Computed values

hybrid DFT (HSE06) predicts that a complex of a Mg atom occupying a Ga lattice site and a Fe atom occupying a Ga lattice site (Mg_{Ga}–Fe_{Ga}) in beta-gallium oxide (charge +1, spin 3/2, on the Ga site with 6 O at a mean 2.00 Å and the Ga site with 6 O at a mean 2.00 Å, about C1 symmetry, nucleus: O with 1 Fe at 1.75 Å, 1 Ga at 1.92 Å and 1 Mg at 2.17 Å, 1.75 Å from the atom with the most spin) (remark: the ground state is unsure) has a p-orbital spin population in the atom's PAW sphere of 0.123 electrons.

RPBE gives a Ge dangling bond (backed by two Si and one Ge) near the interface of SiO2 on relaxed Si0.25Ge0.75(001) (1.4 Å into the Si0.25Ge0.75 from interface 1, total charge 0, reaction: Ge• + NH3 → Ge-NH2 + H) (remark: one path at one site in one model; the released atom ends up bonded, not free; an end point may not be fully relaxed; the products have a lower arrangement; not checked against measurements) a reverse barrier of 0.55 eV.

HSE06 on r2SCAN+rVV10 geometries gives Ti-substituted Pbca Hf₀.₅Zr₀.₅O₂ (antipolar orthorhombic), Ti/(all cations) = 12.5% (polar-phase (111) in-plane lattice, ε∥ = -2%, this phase in its lowest-energy epitaxial orientation, single quasirandom Hf₁₄Zr₁₄Ti₄O₆₄ supercell) (remark: not checked against measurements) a calculated bandgap (counting any defect levels) of 4.69 eV.

DFT (LDA) gives Sr:Hf₀.₅Zr₀.₅O₂ in the antipolar Pbca phase, 3.12 cation% Sr, with compensating V_O on 1.56% of O sites (polar-phase (111) in-plane lattice, ε∥ = 0%, this phase in its lowest-energy epitaxial orientation, single quasirandom Zr₁₆Hf₁₅SrO₆₃ supercell) (remark: not checked against measurements) a relative energy with respect to the ferroelectric Pca2_1 film of -13.7 meV per formula unit.

DFT (r2SCAN) gives cubic AlAs (aluminum arsenide) (F4̄3m) (under [100] uniaxial compressive stress) an interatomic distance of the most elongated Al-As neighbor pair at 0% strain in compression of 2.457 angstrom, an interatomic distance of the most elongated Al-As neighbor pair at 0.8% strain in compression of 2.455 angstrom, an interatomic distance of the most elongated Al-As neighbor pair at 2% strain in compression of 2.452 angstrom, an interatomic distance of the most elongated Al-As neighbor pair at 4% strain in compression of 2.448 angstrom, an interatomic distance of the most elongated Al-As neighbor pair at 6% strain in compression of 2.445 angstrom and an interatomic distance of the most elongated Al-As neighbor pair at 8% strain in compression of 2.442 angstrom.

DFT-PBEsol predicts that an ordered alloy with Se substituting for 1 of 16 Cu atoms in Cu (copper) (Fm3̄m) (neutral Cu₁₅Se cell of space group Im-3m, uniaxial tension along [110], other stress components relaxed) (remark: not checked against measurements; earlier instabilities weren't tested) has an ideal tensile strength (ITS, first local maximum in true stress) of 4.54 GPa, an ε_eng at peak tensile stress of 7.5 % and a relative change in ideal tensile strength (ITS) compared with the undoped material of -19.9 %.

HSE06+rVV10 on r2SCAN+rVV10 geometries gives one Re atom on free-standing monolayer 1H-WS2 with two neighbouring S vacancies in the upper face (remark: not checked against measurements; from below, a trap on the path costs more to leave; assumes that the spin changes freely) a crossing barrier from the upper face to the lower face, with the landed adatom as initial state of 3.74 eV and an activation energy for passing through the sheet from below, starting from the landing site of 2.17 eV.

r2SCAN on HSE06 geometries predicts that a complex of a N atom occupying an O lattice site and a F atom occupying an O lattice site (N_{O}–F_{O}) in rutile germanium dioxide (P4₂/mnm) (charge +1, spin 1/2, about C2v symmetry, nucleus: O with 3 Ge at 1.81 to 1.91 Å, 2.94 Å from the atom with the most spin, mean of 2 alike) (remark: in a test radical the isotropic part was over 25% off the all-electron value) has a ¹⁷O hyperfine coupling (Axx + Ayy + Azz)/3 of 1.79 MHz and an axial component of the ¹⁷O hyperfine tensor, (A∥ − A_iso)/2 of -0.18 MHz.